DFT results

rev-vdW-DF2//r2SCAN+rVV10 run on bare m-HfO₂(001) surface, etch step PF3(g) → F (on 2 Hf) + PF2 (on 1 Hf and 1 O) (PF3 breaking its P-F bond), 1.06 nm² supercell (remark: not checked against measurements; the surface is metastable, as it has a lower form) finished: E_a from the adsorbed state = 0.07 eV, E_TS relative to the separated reactants = -0.59 eV, reverse barrier = 2.19 eV, overall barrier (largest rise from any state to a later one) = 0.07 eV
RPBE//r2SCAN+rVV10 run on otherwise H-saturated Si(001)(2×1) containing rebonded SB steps, reaction GeH4(g) → GeH3* + H* (dissociative adsorption) at two neighbouring rebonded atoms at a step's foot (bare Ge and bare Ge), 4.73 nm² supercell (remark: r2SCAN+rVV10 missed its lab check on barriers) finished: E_a from the adsorbed state = 0.13 eV, TS energy vs. separated reactants = 0.07 eV, reverse barrier = 1.66 eV
HSE06-D3(BJ)//r2SCAN+rVV10 run on fluorinated α-Al2O3(0001), with 15.3 bridging F per nm², etch step *AlF3 + *O + HF(g) + HF(g) → *AlF3-F + *O-H + HF(g) (HF splitting its H-F bond over AlF3 and O, with a second HF as the proton's relay), 1.37 nm² supercell (remark: not checked against measurements; a lower path may exist; a surface atom is also pulled from its site) finished: E_a from the adsorbed state = 3.85 eV, E_TS relative to the separated reactants = 3.36 eV, reverse barrier from the adsorbed products = 3.17 eV
optB88-vdW//r2SCAN+rVV10 run on bare TiN(100), reaction C2H3O2* → CH3* + CO2 at a full inhibitor layer of acetic acid (bound by AcOH → C2H3O2* + ½ H2; 5.6 per nm²), 1.78 nm² cell (remark: r2SCAN+rVV10 missed its lab check on layers' densities and losses; a higher saddle may lie on the way) finished: kinetic barrier = 2.53 eV